{"compound": "WGeSi", "space_group": "I4mm", "system": "substitutional Sn on the Ge site (Sn_{Ge}), 1 in 9", "method": "PBEsol", "near-Fermi-level density of states (DOS, window half-width ≈ 0.4 eV) [states/eV per atom]": 0.201}
{"compound": "GeSiN2O", "space_group": "Cm", "system": "neutral Si on the Ge site (Si_{Ge}), 30-atom cell", "method": "HSE06@PBE", "calculated largest Eg near the Fermi energy [eV]": 5.255, "calculated energy gap between occupied and unoccupied states [eV]": 5.255}
{"compound": "HfSn3Te8", "system": "sheet", "method": "LDA", "near-Fermi-level density of states (DOS, window half-width ≈ 0.4 eV) [states/eV per atom]": 0.500}
{"compound": "In5P2AsSb2", "space_group": "R3m", "system": "(11-20) surface, 8.7 Å film", "method": "PBEsol", "VBM depth below vacuum [eV]": 4.86}
{"compound": "IrPtAl3", "space_group": "P3m1", "system": "(11-20) surface, 8.4 Å film", "method": "PBE", "calculated energy gap [eV]": 0.00}
{"compound": "ZrOS", "space_group": "P3m1", "method": "HSE06@PBE", "calculated energy gap [eV]": 2.88}
{"compound": "TiAl4", "space_group": "C2/m", "system": "(100) surface, 10.9 Å film", "method": "PBE", "near-Fermi-level density of states (DOS, window half-width ≈ 0.2 eV) [states/eV per atom]": 0.545}
{"compound": "GaSb", "system": "substitutional Ge on the Sb site (Ge_{Sb}), 25% Ge", "method": "PBEsol", "length of lattice vector a [Å]": 5.999, "average distance from the dopant site to its 4 nearest neighbors [Å]": 2.463, "atomic volume change ΔΩ/Ω0 [%]": -5.402}
{"compound": "θ-Al2Cu", "space_group": "I4/mcm", "system": "(100) surface, 12.2 Å film", "method": "PBE", "E_vac − EF [eV]": 4.41}
{"compound": "Cu5Au4Zn3", "space_group": "P321", "method": "TPSS", "remark": "doubtful: it includes the strain energy of another functional's geometry", "alloy formation enthalpy from the P-6m2 parent compounds Cu3Zn and Au3Zn [meV atom⁻¹]": 2.901}
{"compound": "HfTi3N2", "space_group": "Amm2", "system": "(010) surface, 10.4 Å film", "method": "PBEsol", "near-Fermi-level density of states (DOS, window half-width ≈ 0.2 eV) [states/eV per atom]": 0.749}
{"compound": "MgTiSnO5", "space_group": "Cmc2_1", "method": "rigid-ion Morse (force field)", "bulk modulus B [GPa]": 157}
{"compound": "GeSnC2", "space_group": "R3m", "method": "PET-MAD-S 1.6 (machine-learned potential)", "volume [Å^3/atom]": 14.5}
{"compound": "HfTaS2Te2", "space_group": "P2/m", "system": "freestanding sheet, 3 layers", "method": "r²SCAN+rVV10", "E_vac − EF [eV]": 4.70}
{"compound": "IrCoCuAl3", "space_group": "P4mm", "system": "Si substituting for Al (next to 4 Cu and 4 Ir), 1 in 12", "method": "r2SCAN", "near-Fermi-level density of states (DOS, window half-width ≈ 0.4 eV) [states/eV per atom]": 0.213, "spin polarization near EF [%]": 11.23, "net magnetic moment of the simulation cell (spin only) [μB]": 2.208, "maximum spin magnetic moment on a single atom [μB]": 0.808}
{"compound": "hcp Mg", "space_group": "P6_3/mmc", "method": "PBE", "remark": "doubtful", "near-Fermi-level density of states (DOS, window half-width ≈ 0.4 eV) [states/eV per atom]": 0.360}